First-principles data

Task: estimate the DD-PBE0 on HSE06 geometries result for Te on P's site next to a vacancy of Ga in zinc-blende GaP in F-43m (charge +1, spin 3/2, about C3v symmetry, nucleus: P with 3 Ga at 2.35 to 2.37 Å, with the most spin, mean of 3 alike) (remark: the ground state is unsure; the isotropic part lacks core polarization).
Answer: isotropic ³¹P hyperfine coupling constant 88.5 MHz and ³¹P dipolar HFC A_dip (A∥ = A_iso + 2A_dip) 65.3 MHz